Calculated properties

At the rev-vdW-DF2 level, CH3NC(CH3)(O)NCH3 adsorbed on Ru(10-15) shows a shortest N–Ru bond length between adsorbate and surface of 2.08 Å, a shortest O–Ru bond length between adsorbate and surface of 2.04 Å, a longest C-N bond length in the adsorbate of 1.52 Å, an intramolecular C–C bond length of the adsorbed species of 1.54 Å and a r(C–O) within the adsorbate of 1.38 Å.
According to RPBE, MeNH2 adsorbed on bare RuAl(110) (undissociated, 1.00 molecules/nm²) has a shortest bond from adsorbate N to surface Ru of 2.29 Å.